Simulation summary

- tetragonal Cs2HgSiSe4 (space group I-4), in the unit cell of Cs2HgGeSe4: DFT-PBEsol theoretical direct band gap 1.475 eV
- CaZr2TeO8 (space group Cmmm), -3% biaxial strain in the (001) plane: DFT-HSE06 theoretical direct band gap 4.770 eV, elastic strain energy 24.55 meV/atom, average of the two in-plane principal stresses (tension taken as positive) -10.60 GPa